Benchmark for CrB-type ScSi

Density
- calculated, DFT-PBEsol: 3.439 g/cm³
- calculated, derived from the RPA on the volume (on r2SCAN's orbitals): 3.37 g/cm³
- calculated, DFT-PBE: 3.34 g/cm³
- calculated, r2SCAN+rVV10: 3.37 g/cm³
- calculated, revTPSS: 3.41 g/cm³
- calculated, DFT-r2SCAN: 3.35 g/cm³
- experiment: 3.363 g/cm³ (X-ray)
- experiment: 3.36 g/cm³ (CrB type)

Band gap
- calculated, TM: 0.00 eV
- calculated, vdW-DF3-opt1: 0.00 eV
- calculated, DFT (LDA): 0.00 eV
- calculated, rSCAN: 0.00 eV
- calculated, DFT-PBE: 0.00 eV
- calculated, r2SCAN+rVV10: 0.00 eV
- calculated, DFT-PBEsol: 0.00 eV
- calculated, HSE12s+SOC: 0.00 eV
- calculated, r2SCAN+SOC: 0.00 eV
- calculated, HSE12s: 0.00 eV
- calculated, WC: 0.00 eV
- calculated, DFT-HSE06: 0.00 eV
- calculated, DFT-r2SCAN: 0.00 eV
- calculated, GAM: 0.00 eV
- experiment: 0 eV (metallic, no gap)

Resistivity at 300 K
- calculated, phonons alone in r2SCAN, at 300 K: 17.71 μΩ cm
- calculated, DFT-r2SCAN: 17.92 μΩ cm
- calculated, DFT-PBEsol: 17.15 μΩ cm
- experiment: 30 μΩ cm (293 K)